tetragonal TiIr₂Au (P4/mmm) was studied in r2SCAN, where its crystallographic density D_x equals 17.48 g cm⁻³, its average nearest-neighbor distance equals 2.743 Å, its lattice parameter a equals 3.979 Å, its lattice parameter c equals 3.776 Å and its ⟨d⟩ from the Au site to its 12 NNs equals 2.766 Å.
CaMgRh2O2 (Fmmm) was studied in PBEsol, where its crystallographic density D_x equals 5.951 g cm⁻³ and its lattice parameter c equals 11.85 Å.